Computed values

Formula, Symmetry, Method, Computed smallest direct gap [eV]
TlAuSe3, C2/c, HSE06, 1.51